alpha-cristobalite SiO₂ (101) surface carrying 4.9 × 10¹⁴ single silanols/cm², band of the antisymmetric Si-C stretch of CH3 bonded to Si (mixed with the rock of CH3 bonded to Si; skeletal bend at Si bonded to two C and two O; one mode per cell) at the reacting site after the step O-H* + SiMe3(OMe) → O-SiMe2(OMe)* + CH4, 1.6 nm² supercell; DFT (PBEsol) (remark: such values missed their lab check in r2SCAN+rVV10; the product may have lower forms); harmonic normal-mode frequency 796 cm^-1
4H-carborundum (P6₃mc), Sc replacing Si adjacent to interstitial O, 4H polytype, charge -1, Cs symmetry, local vibrational mode: the 3rd highest of 3, in a phonon gap; HSE06 at r2SCAN's lattice (remark: its lab check passed, but had no case like this); mode frequency (harmonic) 662 cm^-1
ferroelectric orthorhombic hafnium(IV) oxide, Zr replacing Hf adjacent to interstitial H, charge -1, C1 symmetry, local vibrational mode: the 2nd highest of 3; HSE06 at r2SCAN's lattice; mode frequency (harmonic) 1353 cm^-1
Mo(110), with half a layer of O in threefold hollows (2×1), band of the C-H stretch of CH3 bonded to N (the lower in wavenumber of 2 such; one mode per cell) at the reacting site after the step SiMe3(NMe2) → SiMe3* + NMe2*, 1.1 nm² cell; DFT (PBEsol) (remark: such values missed their lab check in r2SCAN+rVV10; the product may have lower forms); harmonic normal-mode frequency 2667 cm^-1
TiN(111) slab with a full monolayer of NH at the lattice sites of the next N layer, band of the antisymmetric Ti-N stretch of NH bonded to three Ti (mixed with the antisymmetric Ti-N stretch of N bonded to Mo and three Ti; 13 modes per cell) at the reacting site after the step N-H* + MoO2Cl2 → N-MoO2Cl* + HCl, 0.9 nm² supercell; rev-vdW-DF2 (remark: such values missed their lab check in r2SCAN+rVV10; an idealized termination; the product may have lower forms; less sure, as it couples to atoms that were held); intensity-weighted mean harmonic frequency 431 cm^-1
bare Si(001)-2×1, band of the antisymmetric Ge-H stretch of GeH2 bonded to Ge (mixed with the antisymmetric Ge-H stretch of GeH2 bonded to two Ge; one mode per cell) at the reacting site after the step Ge2H6(g) → Ge2H5* + H* (at the two atoms of one dimer (bare Ge and bare Ge)), 2.4 nm² supercell; rev-vdW-DF2 (remark: the product may have lower forms); harmonic normal-mode frequency 2051 cm^-1
hydroxylated α-Al2O3(0001), with 15.3 bridging OH per nm², band of the O-H stretch of hydrogen-bonded OH bonded to two Al and Ti (the higher in wavenumber of 2 such; one mode per cell) at the reacting site after the step O-SiMe3* + TiCl4 → O-TiCl3* + SiMe3Cl (earlier: SiMe3(NMe2) binds at O-H and loses NMe2 as HNMe2), 1.4 nm² cell; rev-vdW-DF2 (remark: such values missed their lab check in r2SCAN+rVV10; the product may have lower forms); harmonic normal-mode frequency 3329 cm^-1
HfZrO₄ (hafnium zirconate) (Pc), C replacing O adjacent to W replacing Hf, polar orthorhombic phase, Hf and Zr in alternate (001) planes, charge -2, at a 4-fold site of O, C1 symmetry, local vibrational mode: the only one, mainly a stretch of W-C; HSE06 at r2SCAN's lattice (remark: its lab check passed, but had no case like this); mode frequency (harmonic) 953 cm^-1